{"formula": "clean (111) surface of Au", "case": "reaction WF6 → WF5* + F* (dissociative adsorption), 1.16 nm² cell", "xc": "r2SCAN+rVV10", "Bader charge of the reacting Au atom at the transition state [e]": -0.20, "Bader charge of the reacting W atom at the transition state [e]": 3.03, "Bader charge of the reacting F atom at the transition state [e]": -0.67}